Calculated properties

Cr-doped tetragonal (P42/nmc) ZrO₂ with Cr on 6.25% of cation sites and compensating vacancies on 1.56% of O sites, fully relaxed Zr₃₀Cr₂O₆₃ supercell, one special quasi-random structure | PBEsol (remark: the same calculation in r2SCAN+rVV10 missed its lab check) | relative energy with respect to the ferroelectric Pca2_1 phase: 23.7 meV per formula unit
Si, substitutional Sb (Sb_Si), net charge +1 e | r2SCAN | off-centre shift of antimony relative to the lattice site: 0.01 angstrom